Crystal, Case, Method, Remark, "ΔE_seg averaged per solute atom, reference most stable site in bulk Mo (negative = bound) [eV]"
O at the asymmetric 61.9° grain boundary (1 -5 5)/(-7 -1 1) (Σ17) in bcc Mo, "minimum-energy arrangement found, solute density 1.41 atoms nm⁻²", GGA-PBEsol, not checked against measurements; the solute changed the boundary's structure, -2.57